Simulation summary

Formula & Symmetry & Case & Theory & Result \\
\hline
Ag2AlCa3 & Cmmm & - & WC & mean density of states in a window of roughly ±0.2 eV centred on E_F 0.590 states/eV per atom \\
Mo2Nb & Cmcm & at 2 gigapascals & TM & mean density of states in a window of roughly ±0.2 eV centred on E_F 0.506 states/eV per atom \\
CuHfPdPt & I-4m2 & +2.4% biaxial strain parallel to (001) & AM05 & mean density of states in a window of roughly ±0.2 eV centred on E_F 0.377 states/eV per atom; mean carrier speed at the Fermi energy 5.476 10⁵ m/s; average of the two in-plane principal stresses (tension taken as positive) 5.274 GPa \\
HfSnTaTi & P4mm & - & LDA & mean density of states in a window of roughly ±0.2 eV centred on E_F 0.698 states/eV per atom; mean carrier speed at the Fermi energy 3.608 10⁵ m/s \\